| Compound | System | Functional | Remark | Rigid-band electron optical mass along [100] of the dopant-free host at the same carrier concentration [m₀] | Rigid-band optical effective mass of the undoped host along the b axis at the same electron density [m₀] | m_opt along c* of the pristine host under rigid-band electron doping to the same carrier concentration [m₀] |
|---|---|---|---|---|---|---|
| β-Ga2O3 (C2/m) with W on 4.17% of the Ga sites (1.6×10²¹ cm⁻³) | periodic array of neutral dopants, site beside 6 O, at the undoped r2SCAN lattice, site symmetry m, no spin-orbit coupling | r²SCAN | the same calculation in HSE06 missed its lab check; dopant states pin the Fermi level, so the carrier count is an estimate | 0.325 | 0.324 | 0.312 |
| β-Ga2O3 (C2/m) with Zr on 1.67% of the Ga sites (6.3×10²⁰ cm⁻³) | periodic array of neutral dopants, site beside 6 O, at the undoped r2SCAN lattice, no spin-orbit coupling | LAK on r2SCAN geometries | the same calculation in HSE06 missed its lab check | 0.400 | 0.393 | 0.386 |
| heavily doped β-Ga2O3 (C2/m) in which W occupies 2.5% of the Ga positions (N_W = 9.5×10²⁰ cm⁻³) | uncharged dopants in a regular array, each next to 6 oxygen atoms, r2SCAN lattice as before doping, SOC ignored | r²SCAN | the same calculation in HSE06 missed its lab check; dopant states pin the Fermi level, so the carrier count is an estimate | 0.325 | 0.324 | 0.312 |
| heavily doped β-Ga2O3 (C2/m) in which Sn occupies 1.67% of the Ga positions (N_Sn = 6.3×10²⁰ cm⁻³) | periodic supercell, dopant charge state q = 0, site next to 6 O, undoped r2SCAN cell parameters, site point group m, SOC not included | r²SCAN | the same calculation in HSE06 missed its lab check | 0.398 | 0.391 | 0.382 |
| β-Ga2O3 (C2/m) with Ce on 4.17% of the Ga sites (1.6×10²¹ cm⁻³) | periodic array of neutral dopants, site beside 6 O, at the undoped r2SCAN lattice, site symmetry m, no spin-orbit coupling | r²SCAN | the same calculation in HSE06 missed its lab check; dopant states pin the Fermi level, so the carrier count is an estimate | 0.350 | 0.347 | 0.337 |
| β-Ga2O3 (C2/m) with Nb on 8.33% of the Ga sites (3.2×10²¹ cm⁻³) | periodic array of neutral dopants, site beside 6 O, at the undoped r2SCAN lattice, site symmetry m, no spin-orbit coupling | r²SCAN | the same calculation in HSE06 missed its lab check; dopant states pin the Fermi level, so the carrier count is an estimate | 0.389 | 0.383 | 0.373 |
| Ta-doped β-Ga2O3 (C2/m, 4.17% of Ga sites substituted, 1.6×10²¹ cm⁻³) | uncharged dopants in a regular array, each next to 6 oxygen atoms, r2SCAN lattice as before doping, SOC ignored | HSE06 on r2SCAN geometries | this method missed its lab check | 0.482 | 0.460 | 0.457 |
| β-Ga2O3 (C2/m) with Ge on 2.5% of the Ga sites (9.5×10²⁰ cm⁻³) | periodic array of neutral dopants, site beside 4 O, at the undoped r2SCAN lattice, site symmetry m, no spin-orbit coupling | HSE06 on r2SCAN geometries | this method missed its lab check; another form is close in energy, and other methods may prefer it | 0.424 | 0.410 | 0.405 |
| Si-doped β-Ga2O3 (C2/m, 8.33% of Ga sites substituted, 3.2×10²¹ cm⁻³) | uncharged dopants in a regular array, each next to 4 oxygen atoms, r2SCAN lattice as before doping, SOC ignored | r²SCAN | the same calculation in HSE06 missed its lab check | 0.625 | 0.583 | 0.574 |
| heavily doped β-Ga2O3 (C2/m) in which Cl occupies 1.67% of the O positions (N_Cl = 9.5×10²⁰ cm⁻³) | periodic array of neutral dopants, site beside 3 Ga (1 of them tetrahedral), at the undoped r2SCAN lattice, no spin-orbit coupling | LAK on r2SCAN geometries | the same calculation in HSE06 missed its lab check | 0.436 | 0.425 | 0.419 |
| Nb-doped β-Ga2O3 (C2/m, 4.17% of Ga sites substituted, 1.6×10²¹ cm⁻³) | periodic supercell, dopant charge state q = 0, site next to 6 O, undoped r2SCAN cell parameters, site point group m, SOC not included | LAK on r2SCAN geometries | the same calculation in HSE06 missed its lab check; dopant states pin the Fermi level, so the carrier count is an estimate | 0.367 | 0.364 | 0.355 |
| heavily doped β-Ga2O3 (C2/m) in which Hf occupies 1.67% of the Ga positions (N_Hf = 6.3×10²⁰ cm⁻³) | uncharged dopants in a regular array, each next to 6 oxygen atoms, r2SCAN lattice as before doping, SOC ignored | LAK on r2SCAN geometries | the same calculation in HSE06 missed its lab check | 0.400 | 0.393 | 0.386 |
| Br-doped β-Ga2O3 (C2/m, 2.78% of O sites substituted, 1.6×10²¹ cm⁻³) | periodic array of neutral dopants, site beside 3 Ga (1 of them tetrahedral), at the undoped r2SCAN lattice, no spin-orbit coupling | HSE06 on r2SCAN geometries | this method missed its lab check; forms that distort the whole host were lower | 0.482 | 0.460 | 0.457 |
| heavily doped β-Ga2O3 (C2/m) in which W occupies 1.67% of the Ga positions (N_W = 6.3×10²⁰ cm⁻³) | periodic supercell, dopant charge state q = 0, site next to 6 O, undoped r2SCAN cell parameters, site point group m, SOC not included | r²SCAN | the same calculation in HSE06 missed its lab check; dopant states pin the Fermi level, so the carrier count is an estimate | 0.317 | 0.317 | 0.304 |
| β-Ga2O3 (C2/m) with Ta on 1.67% of the Ga sites (6.3×10²⁰ cm⁻³) | periodic array of neutral dopants, site beside 6 O, at the undoped r2SCAN lattice, no spin-orbit coupling | r²SCAN | the same calculation in HSE06 missed its lab check | 0.398 | 0.391 | 0.382 |
| F-doped β-Ga2O3 (C2/m, 5.56% of O sites substituted, 3.2×10²¹ cm⁻³) | charge-neutral periodic doping, site bonded to 3 gallium atoms (1 tetrahedral), cell fixed to the undoped r2SCAN lattice, dopant site symmetry m, no spin-orbit interaction | r²SCAN | the same calculation in HSE06 missed its lab check; another form is close in energy, and other methods may prefer it | 0.625 | 0.583 | 0.574 |